DFT results

vdW-DF2 predicts that a sheet of tetradymite-type Bi₂Te₂Se (R3̄m) (1 monolayer) has a cleavage energy Ecl of 0.3 J/m2.
PBE+D3(BJ) predicts that a sheet of 2H-WSSe (3-layer) has a cleavage energy Ecl of 0.7 J/m2.
DFT-LDA gives a sheet of BN (P-6m2) (4 layers) a cleavage energy Ecl of 0.2 J/m2.
DFT-LDA gives a sheet of 3R-molybdenum(IV) selenide (4-layer) a cleavage energy Ecl of 0.2 J/m2.